Computed values

We ran r²SCAN+rVV10 on YBiCo2Se5 [No. 129] and found that its formation energy from the elements is -0.6 eV per atom.
When Cd2AsSe4F [No. 1] is calculated with r²SCAN+rVV10, the formation energy from the elements is -0.7 eV per atom.
We ran HSE on Ac4Ni4Hf3Sn4F8 [No. 164] and found that its formation energy from the elements is -2.4 eV per atom.
When Cs4Sb2IBr2Cl9 [P4/mmm] is calculated with HSEsol, the formation energy from the elements is -1.4 eV per atom.
When SrNiC [No. 12] is calculated with r²SCAN, the formation energy from the elements is -0.1 eV per atom.
When Y6CrGe [C2/m] is calculated with r²SCAN, the formation energy from the elements is -0.2 eV per atom.
We ran r²SCAN on Zr6MnRu3Zn2O2 [No. 166] and found that its formation energy from the elements is -1.1 eV per atom.
We ran r²SCAN on Sr2VO4F [No. 12] and found that its formation energy from the elements is -3.3 eV per atom.
We ran r²SCAN on Ba2SnGeO6 [No. 62] and found that its formation energy from the elements is -2.4 eV per atom.
When Zr2AlSb2 [P-4c2] is calculated with r²SCAN+rVV10, the formation energy from the elements is -0.3 eV per atom.
We ran r²SCAN on Sr3VSb3 [No. 62] and found that its formation energy from the elements is -1.0 eV per atom.
When Re2RuZn2P3 [Pnma] is calculated with r²SCAN+rVV10, the formation energy from the elements is -0.3 eV per atom.
We ran r²SCAN on Ca2Pd2O5 [No. 14] and found that its formation energy from the elements is -1.8 eV per atom.
We ran r²SCAN on V2P (divanadium phosphide) [No. 58] and found that its formation energy from the elements is -0.9 eV per atom.
When Mo3CrC3 [Pmmn] is calculated with r²SCAN, the formation energy from the elements is 0.0 eV per atom.
We ran r²SCAN on Sc2Mg2N [No. 164] and found that its formation energy from the elements is -0.9 eV per atom.
When Mg2Sb2O7 [No. 227] (NM calculation) is calculated with r²SCAN, the formation energy from the elements is -2.0 eV per atom.
When CoThCl6 [C2/c] is calculated with r²SCAN+U+rVV10, the formation energy from the elements is -1.9 eV per atom.
We ran r²SCAN on Ga6Se [No. 53] and found that its formation energy from the elements is -0.1 eV per atom.
When Ni3TlPbS2 [No. 166] is calculated with r²SCAN, the formation energy from the elements is -0.4 eV per atom.
When BaLaNbO5 [P3] is calculated with r²SCAN, the formation energy from the elements is -3.3 eV per atom.
We ran r²SCAN on potassium electro-sodalite (K4Al3Si3O12) and found that its formation energy from the elements is -2.9 eV per atom.
When SrAuSnF7 [Ima2] is calculated with r²SCAN, the formation energy from the elements is -2.8 eV per atom.
When InIrS3 [C2/m] (no spin) is calculated with r²SCAN+rVV10, the formation energy from the elements is -0.6 eV per atom.
When YNbCo [No. 129] is calculated with r²SCAN, the formation energy from the elements is -0.1 eV per atom.
When RbNdNb2O6 [No. 2] (NM calculation) is calculated with r²SCAN, the formation energy from the elements is -2.9 eV per atom.
We ran r²SCAN+rVV10 on La2ZnRhSe6 [No. 1] and found that its formation energy from the elements is -1.4 eV per atom.
When KYGe [Pnma] is calculated with r²SCAN, the formation energy from the elements is -0.5 eV per atom.
We ran r²SCAN on CuMoO3 [No. 15] and found that its formation energy from the elements is -1.6 eV per atom.
We ran r²SCAN+rVV10 on FeIn2Se3S [No. 11] and found that its formation energy from the elements is -0.6 eV per atom.
When Ba3Y8ZnO16 [P-4m2] is calculated with r²SCAN, the formation energy from the elements is -3.4 eV per atom.
We ran r²SCAN on Cs2Pt (caesium platinide) [No. 164] and found that its formation energy from the elements is 0.0 eV per atom.